DFT results

## CuOSY (space group P4/nmm)
mTASK results
computed band-gap energy: 2.90 eV

## K2CaCl4 (space group C2/m), +1% biaxial strain in the (010) plane
MACE-MPA-0 (machine-learned potential) results
volume per atom: 30.3 Å^3/atom

## BiSe3Tl3 (space group R3m)
LDA results
remark: doubtful: it includes the strain energy of another functional's geometry
formation energy from the elements: -0.27 eV per atom

## In2LiPtTi2 (space group P-6m2)
MACE-MPA-0 (machine-learned potential) results
volume per atom: 17.5 Å^3/atom

## Ca2LiOSb (space group P4/mmm)
HSE06 results
computed minimum direct band gap: 0.961 eV

## CoHfRuZn (space group F-43m)
OFR2 results
computed band-gap energy: 0.00 eV

## NPdSr2Zn (space group P4/mmm)
HSE12 results
density of states within about 0.2 eV of the Fermi energy: 0.319 states/eV per atom

## Re4S5Se3 (space group Cm)
optB88-vdW results
remark: doubtful: it includes the strain energy of another functional's geometry
formation energy from the elements: -0.37 eV per atom